{"formula": "2H-WSe2 (space group P63/mmc) with Br replacing 2.08% of the Se atoms (6.7×10²⁰ cm⁻³)", "case": "bulk layered crystal, periodic array of neutral dopants, at the undoped r2SCAN+rVV10 lattice, no spin-orbit coupling", "xc": "TASK on r2SCAN+rVV10 geometries", "remark": "not checked against measurements", "share of the conduction band edge on Br [%]": 1.7, "spin splitting of the conduction band edge (minority minus majority) [eV]": 0.022}